Calculated properties

rev-vdW-DF2//r²SCAN+rVV10 run on α-cristobalite SiO2(101) with 4.9 Q3 silanols (single Si-OH) per nm², reaction O-H* + Ru(EtCp)(dmpd) → O-Ru(dmpd)* + EtCpH (first ligand exchange; dmpd = 2,4-dimethylpentadienyl), surface supercell of 1.63 nm² (remark: r2SCAN+rVV10 missed its lab check on barriers) finished: activation barrier (from the adsorbed state) = 1.65 eV, transition-state energy (relative to the separated reactants) = 0.66 eV, reverse barrier (from the adsorbed products) = 0.71 eV, overall barrier (largest rise from any state to a later one, desorption included) = 2.60 eV